[r²SCAN] IrRh4In5 (P4/mmm, no. 123): mean atomic volume = 16.5 Å³ per atom
[HSE12s+SOC] Cs2ZnSnTe4(100) slab (I-42m, no. 121), 18.0 Å film: conduction band minimum below the vacuum level = 3.79 eV
[r²SCAN] Ta3W5C3N5 (Pm, no. 6), neutral nitrogen vacancy (V_N) (site 2 of 5), 32-atom cell: mean density of states in a window of roughly ±0.4 eV centred on EF = 0.391 states/eV per atom
[AM05] Li6CuB4O10 (P1, no. 1), neutral lithium vacancy (V_Li) (site 2 of 6), 42-atom cell: total magnetization of the cell = 1 Bohr magnetons, highest spin magnetic moment among all atomic sites = 0.520 Bohr magnetons